First-principles data

According to HSE12s, Ti₃Rh [Fm3̄m, #225] (remark: not the ground state; without LO-TO splitting) has a highest zone-center phonon of 260 cm⁻¹.